DFT results

| compound | symmetry | case | method | remark | result |
|---|---|---|---|---|---|
| monoclinic Mo₂Re₂S₅Te₂Se | Pm | - | DFT (LDA) | doubtful: it includes the strain energy of another functional's geometry | formation energy from the elements -0.57 eV atom⁻¹ |
| Fe₂NiGa inverse Heusler alloy | - | - | SevenNet-0 (machine-learned potential) | - | formation energy from the elements -0.20 eV atom⁻¹ |
| Rb2NiSb2 | - | (100) film, about 7 Å thick (on the ordered crystal's own axes), with P for the outermost Sb | DFT-PBEsol | - | electron affinity 1.07 eV |
| clinopyroxene MnGeO₃ | - | Sb_Ge center, 1-in-8 replacement | B3LYP | not the ground state; doubtful | calculated largest spacing between adjacent energy levels near the Fermi level 1.771 eV |
| tetragonal Y₂Ir₄Ge₃Si | P4̄m2 | neutral V_Ir center (site 3 of 3), 30-atom supercell, referenced to the pure elements | N12 | doubtful: it includes the strain energy of another functional's geometry | formation enthalpy 1.73 eV |
| monoclinic ZrTa₃C₄ (zirconium tantalum carbide) | C2/m | - | AM05 | - | DOS within ~0.4 eV of E_F 0.299 states/eV per atom |
| β-Sr₂SiO₄ | - | Ir_Si center, 1-in-4 replacement | r2SCAN+rVV10 | - | total magnetization of the cell 3 μ_B |
| trigonal Ra₂SrCd₆As₆ (radium strontium cadmium arsenide) | P3̄1m | - | PET-MAD-S 1.6 (machine-learned potential) | - | v_t (polycrystal) 1.870 km s⁻¹; Debye temperature Θ_D from the average sound velocity 204.2 K |